Simulation summary

elementary step PH2* → PH* + H* on the Ru/Si-terminated (110) surface of RuSi in the CsCl structure type | optB88-vdW//rev-vdW-DF2 (remark: the same calculation in rev-vdW-DF2 missed its lab check) | reaction barrier measured from the adsorbed reactant 0.79 eV
monoclinic HfO2 (P2_1/c, No. 14), Cu dopant on a Hf site, M_tot = 1 μ_B at q = -2, M_tot = 0 μ_B at q = -3 | HISS + one-dimensional multiphonon theory with HSE06 coupling (remark: other routes probably dominate; such values missed their lab check badly, and real capture can be far faster) | electron-capture cross section of the -2 charge state at 300 K, direct multiphonon process 3.4e-22 cm²
amorphous InGaZnO4 generated with a cooling rate of 3 K/ps, In atom (bonded to 6 O at 2.12 to 2.26 Å), defect-free, melt-quenched sample 1 | HSE06 on r²SCAN geometries (remark: such values missed their lab check, which had only other elements; a learned potential made the glass) | ¹¹⁵In nuclear quadrupole coupling constant (C_Q) -147 MHz
gas-phase reaction GaH2(OEt) → GaH + EtOH | CCSD(T)//PBE0-D3(BJ) (remark: not checked against measurements) | reaction enthalpy at 298 K 125.1 kJ mol⁻¹
aluminum adatom on a single layer of GaS in vacuum, with no substrate | r²SCAN+rVV10 (remark: not checked against measurements) | binding energy of the free neutral atom to the sheet (positive if bound) 0.81 eV
single gas-phase pair of neutral Fe and W atoms, lowest unrestricted SCF solution located | scalar-relativistic r²SCAN | ⟨S²⟩ value at R = 1.3 Å 2.01 | ⟨S²⟩ value at R = 1.4 Å 2.01 | ⟨S²⟩ value at R = 1.5 Å 2.02 | ⟨S²⟩ value at R = 1.6 Å 2.03 | ⟨S²⟩ value at R = 1.8 Å 2.88 | ⟨S²⟩ value at R = 2 Å 3.71
Ge-doped 4H-SiC (P6₃mc, 3.0×10²¹ cm⁻³, 6.25% of Si sites substituted), ordered array of neutral impurities on hexagonal (h) sites, 4 nearest-neighbor C, pure host's r2SCAN lattice, local symmetry 3m, spin-orbit coupling neglected | TASK on r²SCAN geometries (remark: not checked against measurements; another form is close in energy, and other methods may prefer it) | electron–dopant scattering potential (rms matrix element × cell volume) for states 1.18 Å⁻¹ apart and 0.00 eV from the band edge 11 eV Å³
SiH2 adsorbed on the (010) surface of ScSi with mixed Sc/Si termination (lattice parameters c < a < b) | r²SCAN+rVV10//rev-vdW-DF2 (remark: the same calculation in rev-vdW-DF2 missed its lab check; the program warned about an electronic state) | formation energy referenced to gas-phase SiH4 and H2 -0.77 eV